Calculated properties

When the product complex of the gas-phase silylation Cu(P(CH3)3)(acac) + SiH4 → Cu(P(CH3)3)(SiH3) + Hacac (singlet; Hacac: acetylacetone (enol), acac: acetylacetonate) is calculated with PBE0-D3(BJ)//ωB97X-D3(BJ) (remark: not checked against measurements), the enthalpy relative to the separated reactants at 298 K is 32.1 kJ/mol.
When the pre-reactive complex of the abstraction AlH(CH3)2 + O → Al(CH3)2 + OH in the gas phase (triplet state) is calculated with r2SCAN-D4//ωB97X-D3(BJ) (remark: not checked against measurements), the enthalpy relative to the separated reactants at 298 K is -196.0 kJ/mol.
When an intermediate of the gas-phase ligand exchange Cu(Me-amd) + BH3 → CuH + BH2N(C(CH3)(NCH3))(CH3) (singlet, with both the old and the new bonds; Me-amd: N,N'-dimethylacetamidinate) is calculated with PW6B95-D3(BJ)//ωB97X-D3(BJ) (remark: not checked against measurements), the enthalpy relative to the separated reactants at 298 K is -266.4 kJ/mol.
When the reactant complex of the gas-phase abstraction Ru(C6H6)(chd) + CH3 → Ru(cyclo[CH2CHCHCHCHCH])(C6H6) + CH4 (doublet; chd: 1,3-cyclohexadiene) is calculated with PBE0-D3(BJ)//ωB97X-D3(BJ) (remark: not checked against measurements), the enthalpy relative to the separated reactants at 298 K is -4.4 kJ/mol.
We ran PBE0-D3(BJ)//ωB97X-D3(BJ) on the product complex of the gas-phase reaction Si(CH3)2(N(CH3)2)2 + Si(OCH3)(OSiH3)3 → Si(CH3)2(OCH3)(N(CH3)2) + Si(OSiH3)3(N(CH3)2) (singlet; second reactant: a molecular model of a methoxy group; surface modeled: silica) (remark: not checked against measurements) and found that its enthalpy relative to the separated reactants at 298 K is -33.0 kJ/mol.
We ran r2SCAN-D4//ωB97X-D3(BJ) on the reactant complex of the gas-phase protolysis Ir(EtCp)(chd) + HCOOH → Ir(HCOO)(chd) + EtCpH (singlet; EtCpH: 1-ethylcyclopentadiene, chd: 1,3-cyclohexadiene) (remark: not checked against measurements) and found that its enthalpy relative to the separated reactants at 298 K is -30.8 kJ/mol.
When an intermediate in the gas-phase exchange of ligands between IrF6 and Zn(C2H5)2 to give Ir(C2H5)F5 and Zn(C2H5)F (quartet, whose only reacting bonds are the old Ir-F and the new Zn-F) is calculated with PBE0-D3(BJ)//ωB97X-D3(BJ) (remark: not checked against measurements; strong spin-orbit coupling is left out), the enthalpy relative to the separated reactants at 298 K is -166.4 kJ/mol.
We ran PW6B95-D3(BJ)//ωB97X-D3(BJ) on an intermediate in the gas-phase exchange of ligands between MoF6 and AlI3 to give MoF5I and AlFI2 (singlet, both breaking and forming bonds present) (remark: not checked against measurements) and found that its enthalpy relative to the separated reactants at 298 K is -46.5 kJ/mol.
When the initial complex of TaBr5 with AlH(CH3)2 on the gas-phase ligand-exchange pathway to TaHBr4 + Al(CH3)2Br (singlet state) is calculated with ωB97M-V//ωB97X-D3(BJ) (remark: not checked against measurements), the enthalpy relative to the separated reactants at 298 K is -71.5 kJ/mol.
We ran PW6B95-D3(BJ)//ωB97X-D3(BJ) on the initial complex formed between Al(CH3)2Cl and SiF2 in the gas phase en route to the insertion product Al(SiClF2)(CH3)2 (singlet state) (remark: not checked against measurements) and found that its enthalpy relative to the separated reactants at 298 K is -82.7 kJ/mol.
When the post-reaction complex for the gas-phase ligand metathesis RhCl3 + BH3 → RhHCl2 + BH2Cl (singlet state) is calculated with r2SCAN-D4//ωB97X-D3(BJ) (remark: not checked against measurements; a ground state's spin is unsure), the enthalpy relative to the separated reactants at 298 K is -264.7 kJ/mol.
When the initial complex of TaF5 with Al(C2H5)3 on the gas-phase ligand-exchange pathway to Ta(C2H5)F4 + Al(C2H5)2F (singlet state) is calculated with PBE0-D3(BJ)//ωB97X-D3(BJ) (remark: not checked against measurements), the enthalpy relative to the separated reactants at 298 K is -44.6 kJ/mol.
When the pre-reactive complex for the protonolysis reaction AlH(CH3)2 + CH3OH → Al(CH3O)(CH3)2 + H2 in the gas phase (singlet state) is calculated with PW6B95-D3(BJ)//ωB97X-D3(BJ) (remark: not checked against measurements), the enthalpy relative to the separated reactants at 298 K is -80.3 kJ/mol.
When the reactant complex of the gas-phase protolysis Ti(N(CH3)2)4 + HCOOH → Ti(N(CH3)2)3(HCOO) + HN(CH3)2 (singlet state) is calculated with PW6B95-D3(BJ)//ωB97X-D3(BJ) (remark: not checked against measurements), the enthalpy relative to the separated reactants at 298 K is -46.9 kJ/mol.
When the reactant complex of the gas-phase reaction Ru(chd)(CO)2 + Si(NH2)4 → RuH(NHSi(NH2)3)(chd)(CO)2 (singlet; second reactant: a molecular model of an amino group; surface modeled: silicon nitride; chd: 1,3-cyclohexadiene) is calculated with ωB97M-V//ωB97X-D3(BJ) (remark: not checked against measurements), the enthalpy relative to the separated reactants at 298 K is -107.6 kJ/mol.
We ran r2SCAN-D4//ωB97X-D3(BJ) on the product complex of the gas-phase protolysis Rh(acac)3 + HI → Rh(acac)2I + Hacac (singlet; Hacac: acetylacetone (enol), acac: acetylacetonate) (remark: not checked against measurements) and found that its enthalpy relative to the separated reactants at 298 K is -52.7 kJ/mol.
When an intermediate of the gas-phase reaction HN(CH3)2 + Si(OH)3(Si(OH)3) → SiH(OH)3 + Si(OH)3(N(CH3)2) (singlet, whose only reacting bonds are the old H-N and the new Si-N; second reactant: a molecular model of an oxygen vacancy, which is an Si-Si bond; surface modeled: silica) is calculated with r2SCAN-D4//ωB97X-D3(BJ) (remark: not checked against measurements), the enthalpy relative to the separated reactants at 298 K is 19.8 kJ/mol.
When the product complex of the gas-phase reaction WF6 + HOSiH2OSiH2OH → W(OSiH2OSiH2OH)F5 + HF (singlet; second reactant: a molecular model of a pair of neighbouring silanols; surface modeled: silica) is calculated with r2SCAN-D4//ωB97X-D3(BJ) (remark: not checked against measurements), the enthalpy relative to the separated reactants at 298 K is -49.4 kJ/mol.
We ran PBE0-D3(BJ)//ωB97X-D3(BJ) on the reactant complex of the gas-phase oxidative addition RhCl(CO) + CH4 → RhH(CH3)Cl(CO) (triplet) (remark: not checked against measurements; a structure keeps a stray imaginary mode) and found that its enthalpy relative to the separated reactants at 298 K is -10.0 kJ/mol.
When the reactant complex of the gas-phase reaction CH3CH2SH + Si(OH)3(Si(OH)3) → SiH(OH)3 + Si(OH)3(SCH2CH3) (singlet; second reactant: a molecular model of an oxygen vacancy, which is an Si-Si bond; surface modeled: silica) is calculated with ωB97M-V//ωB97X-D3(BJ) (remark: not checked against measurements), the enthalpy relative to the separated reactants at 298 K is -26.5 kJ/mol.
We ran r2SCAN-D4//ωB97X-D3(BJ) on the entrance-channel complex of the gas-phase MoOF4 + Si(CH3)(OSiH3)3 → MoO(CH3)F3 + SiF(OSiH3)3 reaction (singlet; second reactant: a molecular model of a methyl; surface modeled: a low-k organosilicate) (remark: not checked against measurements) and found that its enthalpy relative to the separated reactants at 298 K is -54.3 kJ/mol.
We ran PW6B95-D3(BJ)//ωB97X-D3(BJ) on the product complex of the gas-phase ligand exchange ZnCl2 + Zn(C2H5)2 → Zn(C2H5)Cl + Zn(C2H5)Cl (singlet) (remark: not checked against measurements) and found that its enthalpy relative to the separated reactants at 298 K is -116.8 kJ/mol.
We ran PBE0-D3(BJ)//ωB97X-D3(BJ) on an intermediate of the gas-phase oxidative addition Mo(CH2CHCH2)Cp(CO) + H2 → MoH2(CH2CHCH2)Cp(CO) (singlet, with both the old and the new bonds) (remark: not checked against measurements) and found that its enthalpy relative to the separated reactants at 298 K is -89.8 kJ/mol.
When an intermediate of the gas-phase reaction Hf(N(CH3)2)3Cp + cyclo[OSiH2OSiH2] → Hf(OSiH2OSiH2N(CH3)2)(N(CH3)2)2Cp (singlet, with both the old and the new bonds; second reactant: a molecular model of a siloxane ring of two Si; surface modeled: silica) is calculated with PBE0-D3(BJ)//ωB97X-D3(BJ) (remark: not checked against measurements), the enthalpy relative to the separated reactants at 298 K is -115.8 kJ/mol.
We ran PW6B95-D3(BJ)//ωB97X-D3(BJ) on the reactant complex of the gas-phase oxidative addition Ir(C2H4)(acac) + HCl → IrH(C2H4)(acac)Cl (singlet; acac: acetylacetonate) (remark: not checked against measurements) and found that its enthalpy relative to the separated reactants at 298 K is -88.8 kJ/mol.
When the reactant complex of the gas-phase abstraction Al(CH3)2Cl + CH3 → Al(CH3)2 + CH3Cl (doublet) is calculated with PW6B95-D3(BJ)//ωB97X-D3(BJ) (remark: not checked against measurements), the enthalpy relative to the separated reactants at 298 K is -33.3 kJ/mol.
We ran r2SCAN-D4//ωB97X-D3(BJ) on the reactant complex of the gas-phase ligand exchange Cu(iPr-amd) + AlH(CH3)2 → CuH + Al(iPr-amd)(CH3)2 (singlet; iPr-amd: N,N'-diisopropylacetamidinate) (remark: not checked against measurements) and found that its enthalpy relative to the separated reactants at 298 K is -259.1 kJ/mol.
When the reactant complex of the gas-phase oxygen transfer CuCl + N2O → CuOCl + N2 (singlet state) is calculated with PW6B95-D3(BJ)//ωB97X-D3(BJ) (remark: not checked against measurements), the enthalpy relative to the separated reactants at 298 K is -91.0 kJ/mol.
When the reactant complex of the gas-phase oxygen transfer Ni(CO)3 + N2O → NiO(CO)3 + N2 (singlet state) is calculated with ωB97M-V//ωB97X-D3(BJ) (remark: not checked against measurements), the enthalpy relative to the separated reactants at 298 K is -12.5 kJ/mol.
When the reactant complex of the gas-phase oxidative addition IrCl(CO)3 + NH3 → IrH(NH2)Cl(CO)3 (singlet) is calculated with r2SCAN-D4//ωB97X-D3(BJ) (remark: not checked against measurements), the enthalpy relative to the separated reactants at 298 K is -31.2 kJ/mol.
We ran ωB97M-V//ωB97X-D3(BJ) on the reactant complex of the gas-phase abstraction Ir(MeCp)(chd) + CH3 → Ir(cyclo[C(CH2)CHCHCHCH])(chd) + CH4 (doublet; chd: 1,3-cyclohexadiene) (remark: not checked against measurements) and found that its enthalpy relative to the separated reactants at 298 K is -2.5 kJ/mol.
When the reactant complex of the gas-phase ligand exchange WH2Cp2 + Al(CH3)3 → WH2(CH3)Cp + Al(CH3)2Cp (singlet state) is calculated with r2SCAN-D4//ωB97X-D3(BJ) (remark: not checked against measurements), the enthalpy relative to the separated reactants at 298 K is -62.4 kJ/mol.